{"formula": "Al4Hf5", "sg": "P6_3/mcm", "xc": "r2SCAN meta-GGA", "V/N [Å³ per atom]": 19.1}
{"formula": "CuMnO2", "sg": "P-1", "case": "+1% uniaxial strain along [100]", "xc": "vdW-DF2", "average electron effective mass [mₑ]": 1.14}
{"formula": "NaAgIn2Se4", "sg": "Ama2", "xc": "HSE06 hybrid DFT", "computed band gap [eV]": 0.45}
{"formula": "FeTl5Y", "sg": "I4/mmm", "xc": "HSE06 hybrid DFT", "DOS within ~0.4 eV of EF [states/eV per atom]": 0.398, "max. atomic spin moment ms [μB]": 3.220}
{"formula": "AgAl4CoRu3", "sg": "Fmm2", "case": "+2.4% (001) biaxial strain", "xc": "r2SCAN meta-GGA", "remark": "doubtful: the average over energy may be far from the value at the Fermi level itself, and can even change the other way", "DOS within ~0.2 eV of EF [states/eV per atom]": 0.353}
{"formula": "CoNi6Pd", "sg": "P4/mmm", "xc": "DFT (PBEsol)", "V/N [Å³ per atom]": 11.0}
{"formula": "N2SrZr", "sg": "I-42d", "xc": "DFT (PBEsol)", "hole effective mass mh* harmonically averaged over directions [mₑ]": 1.104}
{"formula": "KO3Ru", "sg": "P2_1/c", "case": "+0.5% (001) biaxial strain", "xc": "HSE06 hybrid DFT", "V/N [Å³ per atom]": 20.3}
{"formula": "LaNiSn2", "sg": "Cmcm", "case": "-0.8% (001) biaxial strain", "xc": "PBEsol+DMFT", "maximum long-time d-shell magnetic moment in the paramagnetic phase [μB]": 0.051, "instantaneous d-shell moment (maximum over sites) [μB]": 0.952, "QP mass enhancement": 1.119}
{"formula": "AuLaOS", "sg": "Cmme", "xc": "GW (G₀W₀@HSE06)", "computed band gap [eV]": 1.47}
{"formula": "Pb4HgSeTe4", "sg": "I4/mmm", "xc": "DFT-LDA", "remark": "doubtful: the gap is so narrow that the bands may be crossed or inverted", "computed band gap [eV]": 0.11}
{"formula": "Hf4InNi4Sb2Tl", "sg": "I-4", "case": "at the lattice parameters of Hf4Pt4TlInSb2", "xc": "DFT (PBEsol)", "computed band gap [eV]": 0.27}
{"formula": "Hf3Si", "sg": "Cmcm", "xc": "BEEF-vdW", "V/N [Å³ per atom]": 19.4}
{"formula": "CuF6Gd", "sg": "R-3m", "xc": "r2SCAN0", "computed band gap [eV]": 4.44}
{"formula": "S4Sn3Te2", "sg": "P3m1", "xc": "r2SCAN+D3(BJ)", "formation energy [eV atom⁻¹]": -0.35}
{"formula": "BaPdS3", "sg": "P6_3/mmc", "xc": "evGW0@r2SCAN", "computed band gap [eV]": 1.23}
{"formula": "Cs2F4O2Te", "sg": "I4/mmm", "case": "at a pressure of 3 GPa", "xc": "B3PW91", "computed smallest direct gap [eV]": 5.613}
{"formula": "Zr2Pt6B", "sg": "Fm-3m", "xc": "AM05", "DOS within ~0.2 eV of EF [states/eV per atom]": 1.103}
{"formula": "Ba2BiK2Sb", "sg": "P4mm", "xc": "rSCAN", "remark": "doubtful: it includes the strain energy of another functional's geometry", "formation energy [eV atom⁻¹]": -0.82}
{"formula": "Ag4Bi3Mg4Sb", "sg": "I4mm", "xc": "PET-OMAD-S (machine-learned potential)", "single-crystal elastic constant C11 [GPa]": 65.20, "single-crystal elastic constant C12 [GPa]": 44.40, "single-crystal elastic constant C13 [GPa]": 48.01, "single-crystal elastic constant C33 [GPa]": 81.33, "single-crystal elastic constant C44 [GPa]": -24.82}
{"formula": "CaO3Ti", "sg": "P4/mbm", "xc": "HSE06 hybrid DFT", "threshold energy for strong absorption (10 per micrometer) [eV]": 4.192, "R(589 nm) [%]": 14.31, "n at 589 nm": 2.217, "optical extinction coefficient at a wavelength of 589 nm": 0.000, "n at 193 nm": 2.217, "optical extinction coefficient at a wavelength of 193 nm": 1.608, "measured": "CaO3Ti (perovskite, Pnma): refractive index 2.38 (at 589 nm, single value)"}
{"formula": "Au2MgS3SeSi", "sg": "Cm", "xc": "DFT (PBEsol)", "formation energy [eV atom⁻¹]": -0.48}
{"formula": "ordered Mg0.5Zn1.5RhSi", "sg": "P3m1", "xc": "DFT-LDA", "DOS within ~0.2 eV of EF [states/eV per atom]": 0.190}
{"formula": "Ge6S2Se3SnTe2", "sg": "Imm2", "xc": "r2SCAN meta-GGA", "maximum distance from S to its first-shell neighbors [angstrom]": 3.291}